Simulation summary

| Formula | Case | Theory | CBM effective mass [m₀] |
|---|---|---|---|
| h-BN | uniaxial strain ∥ [11$\bar{2}$0]: -2% | LDA | 0.51 |